First-principles data

crystal	space group	system	functional	theoretical energy band gap [eV]
BeZn2Te3	P3m1	(11-20) surface, 4.2 Å film	HSE06 hybrid DFT	3.38
CaLa3Pt2	Pmc2_1, #26	-	r2SCAN meta-GGA	0.00
CsHg2GaSe4	-	(001) film, about 9 Å thick (on the ordered crystal's own axes), with Cd for the outermost Hg	HISS	2.96
FrCuO	Cmcm, #63	(100) surface, film thickness 6.1 Å	r2SCAN meta-GGA	0.83